DFT results

Ti3Nb4C (space group C2/m) / r2SCAN+rVV10 / magnetic moment 0.00 μB per atom
Fe3CrO6 (space group R32) / HSE06 / magnetic moment 0.00 μB per atom
Rb2MgBeF6 (space group Fm-3m) / r2SCAN0 / magnetic moment 0.00 μB per atom
K4Y3U2S10 (space group R-3m) / r²SCAN (remark: the magnetic order is undecided) / magnetic moment 0.26 μB per atom
Fe3Co3Ge2 (space group P-4m2) / r²SCAN / magnetic moment 1.40 μB per atom
TaMoN2 (space group Pmmn) / r²SCAN / magnetic moment 0.00 μB per atom
Y2BiS3Cl3 (space group Pmmn) / r2SCAN+D4 / magnetic moment 0.00 μB per atom
(SeOCl2)(PO2Cl3) (space group P1) / r2SCAN+rVV10 / magnetic moment 0.00 μB per atom